Calculated properties

## amorphous InGaZnO4, O atom (bonded to 1 In, 2 Ga and 1 Zn; 2.86 Å from the defect) at interstitial H (charge -1; as H on metal; nearest metals Ga at 1.6 Å, Zn at 1.8 Å, Zn at 2.9 Å, Ga at 3.1 Å and Zn at 3.5 Å)
r2SCAN results
remark: such values missed their lab check; a learned potential made the glass; usually not the lowest form at this charge; includes a lasting rearrangement of the glass
¹⁷O quadrupole coupling constant (C_Q): -2.45 MHz
EFG tensor asymmetry: 0.56